First-principles data

| Compound | System | Method | Remark | Result |
|---|---|---|---|---|
| hydroxylated α-Al2O3(0001) surface (15.3 bridging OH nm⁻²) | reaction O-Co(C5H5)* + H2O → O-Co(OH)* + CpH (co-reactant's ligand exchange; following O-H* + CoCp2 → O-Co(C5H5)* + CpH; the grafted Co is bonded to one O and two OH of the surface), 1.37 nm² slab cell | transition-state theory on HSE06-D3(BJ)//r2SCAN+rVV10 | r2SCAN+rVV10 missed its lab check on barriers; a higher saddle may lie on the way; the products lie above the transition state; the reference surface isn't in its lowest form; the reference surface relaxed to a lower form; the surface rearranged as it relaxed | log k (base 10, s⁻¹) referenced to the adsorbed state, T = 300 °C 2.4; log k (base 10, s⁻¹) referenced to the adsorbed state, T = 400 °C 3.9 |
| (101) surface of α-cristobalite SiO2 with 4.9 Q³ silanols per nm² | reaction O-TiBr3* + H2O → O-TiBr2(OH)* + HBr (co-reactant's ligand exchange; following O-H* + TiBr4 → O-TiBr3* + HBr; the grafted Ti is bonded to one O of the surface), periodic cell with a 1.63 nm² cross section | transition-state theory on rev-vdW-DF2//r2SCAN+rVV10 | r2SCAN+rVV10 missed its lab check on barriers; the products lie above the transition state | decadic logarithm of the unimolecular rate constant (s⁻¹) for reaction of the adsorbed complex at 300 °C 6.3; decadic logarithm of the unimolecular rate constant (s⁻¹) for reaction of the adsorbed complex at 400 °C 7.2 |